* C (space group Fd-3m), interstitial Cr, neutral: PBEsol (remark: its small supercell probably lowers the symmetry; from a small supercell, whose images affect the defect strongly; rough, as a distortion around the defect is nearly unstable) stretching force constant between Cr and C (the nearest C among the neighbors of Cr and of its starting site) 27.9 eV/Å², stretching force constant between Cr and C (the 2nd to 3rd nearest C among the neighbors of Cr and of its starting site) 26.2 eV/Å², stretching force constant between Cr and C (the 4th nearest C among the neighbors of Cr and of its starting site) 24.2 eV/Å², stretching force constant between Cr and C (the 5th nearest C among the neighbors of Cr and of its starting site) 16.1 eV/Å², stretching force constant between Cr and C (the 6th nearest C among the neighbors of Cr and of its starting site) 15.0 eV/Å², stretching force constant between Cr and C (the 7th nearest C among the neighbors of Cr and of its starting site) 13.8 eV/Å²